Calculated properties

compound & space group & functional & net moment [μB/atom] \\
\hline
Cs$_{2}$AgSbCl$_{6}$ double perovskite & - & r²SCAN & 0.00 \\
BaPt$_{2}$O$_{4}$ (barium platinum oxide) & Pnma, No. 62 & r²SCAN & 0.00 \\